| compound | space group | system | method | remark | result |
|---|---|---|---|---|---|
| Rb2Li4Ac2BiSb3 | Cm | - | SevenNet-l3i5 (machine-learned potential) | - | B$_{0}$ 15 GPa |
| RhV$_{7}$ | I4/mmm | chromium on the vanadium site (next to 1 Rh and 13 V), 1 out of 28 | MS1 | doubtful: it includes the strain energy of another functional's geometry | substitutional energy 0.15 eV |
| FePt$_{2}$Ti | - | slab cut parallel to the (100) plane, approximately 8 Å in thickness, {110}-oriented in the parent tetragonal frame, ruthenium in place of the outermost iron | DFT-PBEsol | - | density of states within about 0.2 eV of the Fermi energy 0.936 states/eV per atom; spin polarization ratio near the Fermi energy -19.73 %; maximum site-projected spin moment 2.579 Bohr magnetons |
| Cr$_{2}$Pt$_{8}$V(0 0 1) | Immm | thickness t = 17.3 Å | DFT-HSE06 | - | density of states within about 0.2 eV of the Fermi energy 0.416 states/eV per atom; spin polarization ratio near the Fermi energy 18.92 %; maximum site-projected spin moment 3.676 Bohr magnetons |